Task: estimate the PBEsol, with the gap widened to HSE06's result for orthorhombic O2Ti (Pmmn) (carriers: both).
Answer: ε∞ (scissor-corrected to the HSE06 gap) 4.7 and static dielectric constant ε0 with a scissor correction to the HSE06 gap 28.4

Q: What does PBEsol, with the gap widened to HSE06's give for 3R-WSe2 (R3m) (carriers: electrons)?
A: The ε∞ (scissor-corrected to the HSE06 gap) is 11.1 and the static dielectric constant ε0 with a scissor correction to the HSE06 gap is 11.3.

Task: estimate the PBEsol, with the gap widened to HSE06's result for cubic N4Zr3 (carriers: electrons).
Answer: ε∞ (scissor-corrected to the HSE06 gap) 10.8 and static dielectric constant ε0 with a scissor correction to the HSE06 gap 38.0

Task: estimate the PBEsol, with the gap widened to HSE06's result for monoclinic O6PbRb2Tl2 (C2/m).
Answer: ε∞ (scissor-corrected to the HSE06 gap) 4.0 and static dielectric constant ε0 with a scissor correction to the HSE06 gap 11.5